Q: What does r²SCAN+rVV10 give for an unsupported (111) nanosheet comprising 5 cationic layers of c-HfO$_2$ (Fm-3m) (at +3% biaxial strain, bare, held to its symmetry) (remark: not checked against measurements; keeps its phase only while its symmetry is held)?
A: The in-plane surface stress τ in the direction of the 7.34 Å cell vector (positive in tension) is 5.87 N/m, the surface stress in the in-plane direction orthogonal to the 7.34 Å edge of the surface cell (positive values tensile) is 5.87 N/m and the absolute in-plane shear surface stress parallel to the 7.34 Å cell edge is 0.01 N/m.